Simulation summary

Compound; Space group; System; Functional; Remark; Density of states within about 0.2 eV of the Fermi level [states/eV per atom]
ZnNaCs₂F₆; Fm-3m, #225; 4 GPa; HSE06 hybrid DFT; doubtful: the average over energy may be far from the value at the Fermi level itself, and can even change the other way; 0.822
CsCl-type RuSi; -; applied [110]–[001] shear of +3.38%; GW (G0W0@PBEsol); -; 0.131